First-principles data

At the SevenNet-l3i5 (machine-learned potential) level, the C_N defect (site 1 of 6) in AlIn₅N₆ (P3m1) (1 in every 18 substituted) shows a substitution energy E_sub of 2.28 eV.
According to PET-OMat-S (machine-learned potential), Nb substituting for Mo in MoP2 (P63/mmc) (1 in 8) has a substitution energy E_sub of -0.27 eV.
According to r2SCAN+D3(BJ), the N_O defect (site 4 of 4) in magnesium ditantalate (MgTa₂O₆) (Pmn2₁) (1 in every 24 substituted) has a substitution energy E_sub of 5.27 eV.
According to GGA-PBE, the Sb_Ge defect in PbGe (F-43m) (1 in every 16 substituted) has a substitution energy E_sub of -0.20 eV.
According to GGA-PBE, the Si_As defect in Mg₃Li₂As₂S (P4/mmm) (1 in every 8 substituted) has a substitution energy E_sub of 1.88 eV.
According to LAK, the Ca_La defect in LaBC (I4mm) (1 in every 8 substituted) (remark: doubtful: it includes the strain energy of another functional's geometry) has a substitution energy E_sub of 1.87 eV.
According to GGA-PBEsol, the Sb_Te defect in Hg₂STe (R3m) (1 in every 7 substituted) has a substitution energy E_sub of 0.76 eV.
At the r²SCAN level, Si substituting for Al in Ga4Al2P5N (C2) (1 in 6) shows a substitution energy E_sub of 1.87 eV.
According to r²SCAN, the In_Ge defect (next to 3 Ge and 1 Si) in Ge₃Si (P2/m) (1 in every 24 substituted) has a substitution energy E_sub of 0.79 eV.
According to PBE+D3(BJ), the Ta_Nb defect in WNbS₂Se₂ (P-6m2) (1 in every 4 substituted) has a substitution energy E_sub of 0.15 eV.
At the PET-MAD-S 1.6 (machine-learned potential) level, the Se_I defect in Hg₂AsI (R3m) (1 in every 7 substituted) shows a substitution energy E_sub of 0.08 eV.
According to vdW-DF2, the Cl_O defect in TiZrBa₂O₆ (Fm-3m) (1 in every 24 substituted) (remark: doubtful: it includes the strain energy of another functional's geometry) has a substitution energy E_sub of 3.73 eV.
According to GGA-PBE, Fe substituting for Mn in MnTe (P-3m1) (under -3% of biaxial strain in the (0001) plane, 1 in 18) has a substitution energy E_sub of 0.75 eV.
At the PET-OMat-S (machine-learned potential) level, Sc substituting for Ti (site 1 of 3) in TiSiC2 (P3m1) (1 in 9) shows a substitution energy E_sub of 1.00 eV.
According to PET-OMAD-S (machine-learned potential), the Al_Si defect (next to 2 Si, 4 Ti and 3 Zr) in TiZrSi₂ (Pmn2₁) (1 in every 16 substituted) has a substitution energy E_sub of 0.97 eV.
According to LDA, the C_N defect (site 3 of 4) in AlGa₃N₄ (P3m1) (1 in every 16 substituted) (remark: doubtful: it includes the strain energy of another functional's geometry) has a substitution energy E_sub of 4.06 eV.